DFT results

According to r2SCAN, YIn₂N₃ (P-3m1) has a polycrystalline shear modulus in the Voigt-Reuss-Hill approximation of 96.71 GPa, a Hill Young's modulus E_H of 245.4 GPa, a C11 of 334.6 GPa, a C12 of 110.9 GPa and a C13 of 92.42 GPa.
At the SevenNet-0 (machine-learned potential) level, Sn₂GeSiO₈ (C2/m) shows a polycrystalline shear modulus in the Voigt-Reuss-Hill approximation of 107.9 GPa, a Hill Young's modulus E_H of 277.5 GPa, a ν_H of 0.286, a longitudinal wave velocity of the polycrystalline aggregate of 7.719 km/s, a shear sound speed (polycrystalline) of 4.228 km/s and a Debye temperature from elastic wave velocities of 637.2 K.
According to PET-OMat-S (machine-learned potential), HfZrTaN₃ (P3m1) has a polycrystalline shear modulus in the Voigt-Reuss-Hill approximation of 116.1 GPa, a Hill Young's modulus E_H of 304.6 GPa, a C11 of 414.8 GPa, a C12 of 174.1 GPa, a C13 of 220.7 GPa and a C33 of 363.5 GPa.
At the PET-OMat-S (machine-learned potential) level, VCo₃Si₈ (Cmmm) (remark: doubtful: it relaxed to a cell whose proportions differ from the given one's by over 8%) shows a polycrystalline shear modulus in the Voigt-Reuss-Hill approximation of 57.97 GPa and a Hill Young's modulus E_H of 154.1 GPa.
According to PET-MAD-S 1.6 (machine-learned potential), HfWO₄ (P4/mmm) has a polycrystalline shear modulus in the Voigt-Reuss-Hill approximation of 145.3 GPa, a Hill Young's modulus E_H of 370.6 GPa, a ν_H of 0.275, a longitudinal wave velocity of the polycrystalline aggregate of 6.394 km/s, a shear sound speed (polycrystalline) of 3.563 km/s and a Debye temperature from elastic wave velocities of 542.8 K.
According to MACE-MPA-0 (machine-learned potential), Fe₂Co₂PdNi₃ (Pmm2) has a polycrystalline shear modulus in the Voigt-Reuss-Hill approximation of 89.24 GPa and a Hill Young's modulus E_H of 230.7 GPa.
According to EAM (force field), CoAu₂Ag (C2/m) has a polycrystalline shear modulus in the Voigt-Reuss-Hill approximation of 41.06 GPa, a Hill Young's modulus E_H of 113.8 GPa, a ν_H of 0.386, a longitudinal wave velocity of the polycrystalline aggregate of 3.830 km/s, a shear sound speed (polycrystalline) of 1.652 km/s and a Debye temperature from elastic wave velocities of 223.0 K.
According to MACE-MPA-0 (machine-learned potential), MnCo3Pt2Pd2 (Pmmm) has a polycrystalline shear modulus in the Voigt-Reuss-Hill approximation of 80.59 GPa, a Hill Young's modulus E_H of 209.3 GPa, a ν_H of 0.299, a longitudinal wave velocity of the polycrystalline aggregate of 4.714 km/s, a shear sound speed (polycrystalline) of 2.526 km/s and a Debye temperature from elastic wave velocities of 350.9 K.
At the CHGNet 0.3.0 (machine-learned potential) level, CuTiO₂ (R-3m) shows a polycrystalline shear modulus in the Voigt-Reuss-Hill approximation of 25.43 GPa, a Hill Young's modulus E_H of 72.15 GPa, a ν_H of 0.419, a longitudinal wave velocity of the polycrystalline aggregate of 5.946 km/s, a shear sound speed (polycrystalline) of 2.225 km/s and a Debye temperature from elastic wave velocities of 332.2 K.
According to PET-OMAD-S (machine-learned potential), Au₃In₂Sn (C2/m) has a polycrystalline shear modulus in the Voigt-Reuss-Hill approximation of 9.92 GPa and a Hill Young's modulus E_H of 28.60 GPa.
According to PBE, PbSn₃O₈ (Cmmm) has a polycrystalline shear modulus in the Voigt-Reuss-Hill approximation of 71.73 GPa and a Hill Young's modulus E_H of 186.2 GPa.
According to MACE-MPA-0 (machine-learned potential), Zn₄SSe₂Te (Pmm2) has a polycrystalline shear modulus in the Voigt-Reuss-Hill approximation of 23.36 GPa and a Hill Young's modulus E_H of 61.17 GPa.